Task: estimate the DFT (r2SCAN) result for Zr diffusion along the coincident-site Ir(111)/SiO2(0001) heterointerface (O-terminated α-quartz SiO2) (surface cell ratio 13:4, misorientation 13.9°, ε1 = -0.4% and ε2 = -0.4% in SiO2) (remark: this method missed its lab check; an idealized interface; metastable, as the host can rebuild around the defect; the defect probably lies lower away from the interface).
Answer: energy of the Zr interstitial or interstitialcy above the most stable state of Zr there 0.52 eV